Computed values

Compound; Symmetry; Case; Theory; ΔE_sub [eV]
Ge₂MoSi₄Ti₂; C222; Sn on the Ge site (Sn_Ge), 1 in 8; hybrid DFT (HSE06); 1.16